Formula; Theory; Theoretical Eg [eV]
pyrite-type PtN2; DFT-HSE06; 2.66